DFT results

Task: estimate the SOGGA result for the (110) surface of orthorhombic Co3 Mo1 W2 (space group Pmm2) (8.5 Å film).
Answer: density of electronic states g(E) within roughly 0.2 eV on either side of the Fermi level 1.294 states/eV per atom